First-principles data

Compound	Case	Theory	Remark	Result
gaseous CuCp(SMe2)	name: (cyclopentadienyl)(dimethyl sulfide)copper	ωB97X-D3(BJ)	-	minimum center–ligand bond length r(Cu–C) 2.167 Å; longest Cu–C distance from the central atom to a ligand 2.309 Å; d(Cu–S) 2.166 Å; Cp(centroid)–Cu–S angle 162 degrees
Cu(111) under a methylated silica monolayer that faces it with 4 methyl groups per Si8O12 cell	as a model for low-κ dielectrics	r2SCAN+rVV10	an idealized interface	min. Cu–C distance, d_min 3.27 Å; min. Cu–H distance, d_min 2.56 Å; min. Cu–O distance, d_min 5.15 Å; min. Cu–Si distance, d_min 4.97 Å; work function including the monolayer's own dipole 4.27 eV; Bader charge of the monolayer per cell -0.07 e
gaseous CuCp(OH)⁻	singlet, rearranged, anion of: (cyclopentadienyl)(hydroxo)copper	ωB97X-D3(BJ)	-	minimum interatomic separation between Cu and C 2.135 Å; d(Cu–O) 1.855 Å
gaseous CuCp(py)	py: pyridine	PBE0-D3(BJ)	-	shortest Cu-C bond length (center to ligand) 2.192 Å; longest copper-carbon distance from centre to ligand 2.210 Å; central-atom-to-ligand Cu-N distance 1.887 Å; intrinsic atomic orbital charge on the central Cu 0.79 e; Bader charge of the central Cu atom 0.54 e
gaseous Cu(allyl)2	-	PBE0-D3(BJ)	-	shortest Cu-C bond length (center to ligand) 2.017 Å; longest copper-carbon distance from centre to ligand 2.361 Å; intrinsic atomic orbital charge on the central Cu 0.99 e; Bader charge of the central Cu atom 0.61 e
gaseous CuCp(NH3)	name: ammine(cyclopentadienyl)copper	ωB97X-D3(BJ)	-	minimum center–ligand bond length r(Cu–C) 2.208 Å; longest Cu–C distance from the central atom to a ligand 2.246 Å; d(Cu–N) 1.978 Å; Cp(centroid)–Cu–N angle 177 degrees